Calculated properties

PBE0-D3(BJ) run on gas-phase reaction GeCl2(CO) → GeCl2 + CO (remark: a ligand is only loosely held) finished: Ge-C distance to the leaving ligand in the reactant = 2.658 Å, total Wiberg-Mayer bond order to the leaving ligand = 0.27, Bader charge on the leaving ligand in the reactant = 0.03 e, electronic dissociation energy to unrelaxed fragments = 20 kJ/mol
PBE0-D3(BJ) run on gas-phase reaction GeMe3(Me-amd) → GeMe2(Me-amd) + Me, Me-amd: N,N'-dimethylacetamidinato finished: Ge-C distance to the leaving ligand in the reactant = 1.956 Å, total Wiberg-Mayer bond order to the leaving ligand = 0.89, relaxed force constant of the bond that breaks = 249 N/m, Bader charge on the leaving ligand in the reactant = -0.42 e, electronic dissociation energy to unrelaxed fragments = 382 kJ/mol
PBE0-D3(BJ) run on gas-phase reaction Ge(iBu)Cl3 → GeCl3 + iBu finished: Ge-C distance to the leaving ligand in the reactant = 1.935 Å, total Wiberg-Mayer bond order to the leaving ligand = 0.88, relaxed force constant of the bond that breaks = 254 N/m, Bader charge on the leaving ligand in the reactant = -0.20 e, electronic dissociation energy to unrelaxed fragments = 353 kJ/mol
PBE0-D3(BJ) run on the gas-phase reaction GeMe3(OH) → GeMe2(OH) + Me finished: Ge-C distance to the leaving ligand in the reactant = 1.946 Å, total Wiberg-Mayer bond order to the leaving ligand = 0.88, relaxed force constant of the bond that breaks = 259 N/m, Bader charge on the leaving ligand in the reactant = -0.39 e, electronic dissociation energy to unrelaxed fragments = 374 kJ/mol
PBE0-D3(BJ) run on gas-phase reaction GeMe3(SiH3) → GeMe2(SiH3) + Me finished: Ge-C distance to the leaving ligand in the reactant = 1.956 Å, total Wiberg-Mayer bond order to the leaving ligand = 0.93, relaxed force constant of the bond that breaks = 251 N/m, Bader charge on the leaving ligand in the reactant = -0.38 e, electronic dissociation energy to unrelaxed fragments = 363 kJ/mol